Q: What does r2SCAN give for Sn2Sr6Si [P-62m, hexagonal]?
A: The lightness (L*) is 77, the CIELAB a* is -5, the CIELAB b* is 12 and the chroma C* is 13.

Q: What does HSE06 give for RbHgAlF6 [P312]?
A: The calculated minimum direct band gap is 5.28 eV, the calculated energy gap including spin-orbit interaction is 5.12 eV and the calculated direct band gap with SOC is 5.12 eV.

Q: What does r2SCAN give for Ga4Al2Sn [P-1]?
A: The spectral width of the hyperbolic regime is 0.00 eV and the avg. Im ε_inter for λ from 800 to 2500 nm is 109.

Q: What does r2SCAN give for Sc5Ge2Se2 [Cmce, orthorhombic]?
A: The shear modulus of elasticity is 47.1 GPa, the Young modulus is 118 GPa, the Poisson's coefficient ν is 0.26, the density is 4.93 g/cc, the B is 80.9 GPa and the universal elastic anisotropy index is 0.45.

Task: estimate the r2SCAN result for CoFeHfSc [F-43m, cubic].
Answer: maximum spin moment within an atomic sphere 1.23 μB

Task: estimate the r²SCAN+rVV10 result for HgGa2I2 [R-3m].
Answer: Hg 5d orbital occupancy per atom 9.9, occupied Hg 5d band centre relative to the VBM -7.76 eV, Ga 4s orbital occupancy per atom 1.8, occupied Ga 4s band centre relative to the VBM -5.25 eV, Ga 4p orbital occupancy per atom 1.6 and I 5p orbital occupancy per atom 5.1

Task: estimate the r2SCAN result for Ta2Nb4Mo [P-1].
Answer: formation energy per atom -0.03 eV per atom

Q: What does r2SCAN give for GaIn2Hf9 [P4/mmm, tetragonal]?
A: The Ga 4s orbital occupancy per atom is 1.1, the centre of gravity of the occupied Ga 4s states with respect to the Fermi energy is -7.03 eV, the Ga 4p orbital occupancy per atom is 2.5 and the centre of gravity of the occupied Ga 4p states with respect to the Fermi energy is -2.74 eV.

Q: What does r2SCAN give for YFeGe3 [Cmcm]?
A: The D(EF) is 0.30 per eV per atom.

Q: What does r²SCAN+rVV10 give for C12H12EuNaO12 [C2221]?
A: The electron DOS effective mass is 17 m_e, the NC (300 K) is 1.8e+21 per cm³, the separation between the lowest conduction band and the next one of the same spin is 0.00 eV, the energy separation to the opposite-spin conduction band minimum is 2.67 eV, the effective mass (holes) is 3.1 m_e and the in-plane hole mass is 2.1 m_e.

Q: What does r²SCAN+rVV10 give for BiCdSrI [R-3m, rhombohedral]?
A: The electron DOS effective mass is 0.19 m_e, the NC (300 K) is 2.1e+18 per cm³, the energy separation to the next conduction band is 0.72 eV, the effective mass (holes) is 0.65 m_e, the hole density-of-states effective mass is 1.5 m_e and the effective valence band density of states (300 K) is 4.8e+19 per cm³.

Q: What does r2SCAN give for TaNbNi [Fddd]?
A: The bare Drude plasma energy is 2.83 eV, the smallest principal Drude plasma energy ħω_p is 2.53 eV, the energy of the lowest plasmon mode is 19.91 eV, the plasmonic quality factor −ε1/ε2 at 633 nm is 0.11, the total solar absorptance of an opaque surface is 36 % and the T_vis of a 10 nm film is 18 %.

Q: What does r2SCAN give for Sn3AlBa [Cmcm, orthorhombic]?
A: The interband ε2 at 3 eV is 18 and the interband ε2 at 5 eV is 5.5.

Task: estimate the r²SCAN+rVV10 result for Bi4In2CaBa2 [C2/m, monoclinic] (remark: metallic, and in good metals electrons carry most of the heat).
Answer: bulk/shear modulus ratio 2.16, longitudinal speed of sound 2.62 km/s, shear wave velocity 1.40 km/s, average sound velocity 1.56 km/s, Debye temperature θD 143 K and minimum lattice thermal conductivity 0.28 W/(m·K)

Q: What does r2SCAN give for Hg2Li2TeO6 [C2/m, monoclinic]?
A: The energy above the ground-state hull is 37 meV atom⁻¹, the cohesive energy (E_coh) is 3.32 eV per atom, the density is 7.27 g/cc and the spin-orbit-corrected formation energy per atom is -1.185 eV per atom.

Q: What does r2SCAN give for CoCeSb2 [P4/nmm, tetragonal]?
A: The plasma energy is 3.50 eV, the √⟨v_F²⟩ is 3.00 ×10⁵ m/s, the resistivity–mean free path product (ρλ) is 18.7 ×10⁻¹⁶ Ω m², the minimum plasma energy ħω_p is 1.46 eV, the Drude plasma energy (maximum over directions) is 4.16 eV and the ρ0λ along the best axis is 13.6 ×10⁻¹⁶ Ω m².

Q: What does r2SCAN give for PdAgF4 [C2/c, monoclinic]?
A: The formation energy per atom is -1.38 eV per atom.

Q: What does r2SCAN give for C14 Laves phase Os2Lu?
A: The real part of the dielectric constant at a wavelength of 633 nm is -2.0 and the imaginary permittivity ε″ at 633 nm is 35.

Q: What does r2SCAN give for Sc4Pd2CuAl [R-3m]?
A: The interband ε2 at 0.5 eV is 133, the interband ε2 at 0.75 eV is 48, the interband ε2 at 1 eV is 18, the interband ε2 at 1.25 eV is 10, the interband ε2 at 1.5 eV is 7.8 and the interband ε2 at 2 eV is 8.4.

Task: estimate the r2SCAN result for In3IrNi2Mg3 [P-62m, hexagonal].
Answer: resistivity–mean free path product along the worst axis 17.3 ×10⁻¹⁶ Ω m²

Q: What does r2SCAN give for Ru3YB2 [P6/mmm, hexagonal]?
A: The principal component of the electric field gradient at the boron site is -0.17 ×10²¹ V/m², the (Vxx − Vyy)/Vzz at the B site is 0.00, the B quadrupolar coupling magnitude is 0.166 MHz and the position of the highest-frequency peak in the boron NQR spectrum is 0.083 MHz.

Q: What does HSE06 give for Cs2CeAsS3Cl2 [Pnma]?
A: The calculated minimum direct band gap is 3.02 eV.

Task: estimate the r²SCAN+rVV10 result for EuAtCl [Pnma, orthorhombic].
Answer: energy above the ground-state hull 0.0 meV atom⁻¹, density 7.06 g/cc and spin-orbit-corrected formation energy per atom -2.145 eV per atom

Q: What does r2SCAN give for Sr2ZnGeSi2 [P63/mmc]?
A: The lightness (L*) is 69, the CIELAB a* is -1, the CIELAB b* is 3 and the chroma C* is 3.

Q: What does r²SCAN+rVV10 give for RbGe2SiP3 [Pmc21, orthorhombic]?
A: The formation energy per atom is -0.26 eV per atom.

Task: estimate the r²SCAN+U+rVV10 shifted to the HSE06 gap result for RhCoRbCl6 [C2, monoclinic].
Answer: refractive index along the c axis at 589 nm 1.85, a-axis refractive index at 589 nm 1.92 and refractive index for 589 nm light polarised parallel to the b-axis 1.92

Q: What does HSE06 give for NpAuO5 [C2/m, monoclinic]?
A: The calculated minimum direct band gap is 2.22 eV, the calculated energy gap including spin-orbit interaction is 1.64 eV and the calculated direct band gap with SOC is 1.81 eV.

Task: estimate the r²SCAN+U+rVV10 result for MoTl2RbCl8 [P2/m, monoclinic].
Answer: electron effective mass along c 1.0 m_e, electron effective mass along the b axis 2.2 m_e and electron effective mass perpendicular to the bc plane 15 m_e

Task: estimate the r2SCAN result for Mn2Pd5Au [Pbam].
Answer: magnetic moment on the manganese atom 4.19 μB and magnetic moment on the gold atom 0.06 μB

Task: estimate the r2SCAN result for LiB15 [Imma].
Answer: B 2p orbital occupancy per atom 2.4 and centre of gravity of the occupied B 2p states with respect to the Fermi energy -4.93 eV

Task: estimate the r2SCAN result for Ga5Ag2 [C2/m, monoclinic].
Answer: plasma energy 7.62 eV, √⟨v_F²⟩ 10.8 ×10⁵ m/s, resistivity–mean free path product (ρλ) 9.66 ×10⁻¹⁶ Ω m², minimum plasma energy ħω_p 7.31 eV, Drude plasma energy (maximum over directions) 7.99 eV and ρ0λ along the best axis 9.00 ×10⁻¹⁶ Ω m²

Q: What does r2SCAN give for InPd3 [Pmmn, orthorhombic]?
A: The NN Pd–Pd separation is 2.78 Å and the distance between the nearest palladium and indium atoms is 2.79 Å.